{"compound": "GaN(0001), with three F for every four top Ga atoms, after replacing 3.8 N per nm² by 3 F each", "system": "1.05 nm² cell", "method": "r2SCAN+rVV10", "remark": "a rebuilt layer, which a real surface needn't reach; the polar slab has an unscreened field", "vacuum level shift relative to the unmodified surface, referenced to the electrostatic potential deep in the slab [eV]": 0.00}